Computed values

HfNiCuSi2 (I-4m2); r²SCAN; electron phonon coupling lambda 0.19; three lowest branches share of lambda 37 %; superconducting temperature 0.00 K; superconducting temperature anisotropic 0.00 K; Sommerfeld coefficient with phonon enhancement 3.4 mJ/(K² mol of formula units); states of both spins at Fermi level 0.24 per eV per atom
O$_{12}$ScY$_7$ (C2/c), at 300 K; r²SCAN; lattice thermal conductivity (a) 9.5 W/(m K); lattice thermal conductivity (b) 9.5 W/(m K); lattice thermal conductivity (c) 9.7 W/(m K)
CuTe2 (Pa-3); r²SCAN; plasma energy 3.3 eV; root mean square Fermi speed 0.42 ×10⁶ m/s; coupling weighted logarithmic mean phonon energy 8.8 meV; coupling weighted root mean square phonon energy 11 meV; lambda times mean square phonon energy 69 meV²; phonon energy below which half of lambda lies 8.4 meV
Fe3Co3Si2 (R3m); r²SCAN; thermal pressure at 300 K (a) 5.9 MPa/K; thermal pressure at 300 K (b) 5.9 MPa/K; thermal pressure at 300 K (c) 5.8 MPa/K
CuSn$_2$Zr (P4/nmm); r²SCAN; vibrational free energy (50 K) 24 meV/atom; vibrational free energy (100 K) 18 meV/atom; vibrational free energy (200 K) -5 meV/atom; vibrational free energy (298 K) -40 meV/atom; vibrational free energy (600 K) -192 meV/atom; vibrational free energy (1000 K) -452 meV/atom
MnO$_9$Sr$_3$Ta$_2$ (P$\bar{3}$m1); r²SCAN+U (remark: has imaginary modes); most imaginary phonon frequency -159 cm-1; highest phonon frequency 879 cm-1
BaMg3(CO3)4 (R32), at 300 K; r²SCAN; frequency below which heat is carried (50%) 72 cm-1; frequency below which heat is carried (90%) 213 cm-1
MgS$_2$Zn (P3m1); r²SCAN; rms displacement at 298 K (Mg, c) 0.111 Å; rms displacement at 298 K (Mg, perpendicular to c) 0.108 Å; rms displacement at 298 K (Zn, c) 0.108 Å; rms displacement at 298 K (Zn, perpendicular to c) 0.109 Å; rms displacement at 298 K (S, c) 0.098 Å; rms displacement at 298 K (S, perpendicular to c) 0.099 Å
antifluorite potassium sulfide, p-type carriers; HSE06 + spin-orbit coupling (remark: The holes are so heavy that they may hop rather than move in bands, which the calculation assumes); Seebeck coefficient at 900 K (doping 1e+18 per cm³) 960 μV/K; Seebeck coefficient at 900 K (doping 1e+19 per cm³) 762 μV/K; Seebeck coefficient at 900 K (doping 1e+20 per cm³) 564 μV/K; Seebeck coefficient at 900 K (doping 1e+21 per cm³) 364 μV/K
AgAuIn$_2$O$_4$ (P$\bar{6}$m2); r²SCAN; mean phonon frequency 288 cm-1; Debye temperature of the mean phonon frequency 552 K; widest phonon gap 52 cm-1; zero point energy 53.5 meV/atom; isochoric specific heat at 298 K 0.274 J/(g K)
As$_2$AuCuNa$_4$ (C2/m), at 300 K; r²SCAN; lattice thermal conductivity within one 100 nm grain (a) 1.1 W/(m K); lattice thermal conductivity within one 100 nm grain (b) 1.0 W/(m K); lattice thermal conductivity within one 100 nm grain (c) 1.4 W/(m K)
dissakisite Al$_2$CaHLaMgO$_{13}$Si$_3$; r²SCAN; strongest infrared line 3302 cm-1; strongest infrared line's intensity 1488 km/mol; total infrared intensity 17614 km/mol; highest polar longitudinal frequency 3318 cm-1